r²SCAN molecular dynamics run on bare monoclinic HfO2(-111), recoil ejection of O from the surface, kick along the outward normal to the O atom, which has 4 O-Hf bonds to the surface and lies 1.94 Å below the highest atom, 1.31 nm² cell at 0 K, one trajectory after a recoil of 13.7 eV finished: kinetic energy of the O along the normal (at 41.61 fs) = 2.35 eV, kinetic energy of the O along the normal (at 51.84 fs) = 1.74 eV, kinetic energy of the O along the normal (at 63.24 fs) = 1.38 eV, kinetic energy of the O along the normal (at 75.54 fs) = 1.18 eV
RPBE on rescaled r²SCAN geometries run on Ta4N5 (I4/m), interstitial F, under 1 bar of F2, if no compound forms (remark: not checked against measurements) finished: log10 of the solubility in F atoms per host atom (100 °C) = -15.6, log10 of the solubility in F atoms per host atom (400 °C) = -10.6, log10 of the solubility in F atoms per host atom (800 °C) = -8.3